Calculated properties

a-InGaZnO4 (low density, 4.75 g/cc), O atom (bonded to 1 Ga and 2 Zn; 3.80 Å from the defect) at an O vacancy holding two H (charge +2; as one H on metal and a hydroxyl; the missing O was bonded to 2 In and 1 Ga; nearest metals Ga at 1.7 Å, In at 2.0 Å, In at 2.4 Å, Ga at 3.3 Å and Zn at 3.8 Å) by r2SCAN (remark: not checked against measurements; a learned potential made the glass; without the cell's charged background, about 0.2 eV higher per unit of positive charge; with the core hole its sign may differ) → O 1s binding energy shift without final-state effects, relative to the O average in the defect-free film -0.22 eV, O 1s BE shift (initial state only, same atom, defective minus pristine) 0.34 eV
amorphous InGaZnO_x (In/Ga/Zn molar ratio 5/1/3), O atom (bonded to 1 Ga and 3 Zn; to 1 Ga and 2 Zn without the defect; 2.38 Å from the defect) at interstitial H (charge -1; as H on metal; nearest metals Zn at 1.7 Å, Ga at 1.7 Å, Zn at 2.8 Å, Zn at 2.9 Å and Ga at 3.1 Å) by r2SCAN (remark: not checked against measurements; a learned potential made the glass; usually not the lowest form at this charge; includes a lasting rearrangement of the glass; without the cell's charged background, about 0.2 eV higher per unit of positive charge; with the core hole its sign may differ) → O 1s binding energy shift without final-state effects, relative to the O average in the defect-free film -0.43 eV, O 1s BE shift (initial state only, same atom, defective minus pristine) 0.20 eV
amorphous InGaZnO_x (In/Ga/Zn molar ratio 1/1/4), O atom (bonded to 1 Ga and 3 Zn; 3.69 Å from the defect) at an O vacancy (charge 0; the missing O was bonded to 1 In, 1 Ga and 1 Zn; nearest metals In at 1.9 Å, Zn at 2.0 Å, Ga at 2.0 Å, Zn at 3.2 Å and Zn at 3.3 Å) by r2SCAN (remark: not checked against measurements; a learned potential made the glass; it may ionize in a larger cell; with the core hole its sign may differ) → O 1s binding energy shift without final-state effects, relative to the O average in the defect-free film -0.08 eV, O 1s BE shift (initial state only, same atom, defective minus pristine) -0.07 eV
amorphous InGaZnO_x (In/Ga/Zn molar ratio 1/4/1), O atom (bonded to 1 In and 2 Ga; 2.93 Å from the defect) at interstitial H (charge -1; as a hydroxyl; nearest metals Ga at 2.4 Å, Ga at 2.4 Å, Ga at 2.5 Å, In at 2.7 Å and In at 2.9 Å) by r2SCAN (remark: not checked against measurements; a learned potential made the glass; metals trap two of the electrons, and in HSE06 such forms are almost never as stable as charge +1; includes a lasting rearrangement of the glass; without the cell's charged background, about 0.2 eV higher per unit of positive charge; with the core hole its sign may differ) → O 1s binding energy shift without final-state effects, relative to the O average in the defect-free film -0.04 eV, O 1s BE shift (initial state only, same atom, defective minus pristine) -0.07 eV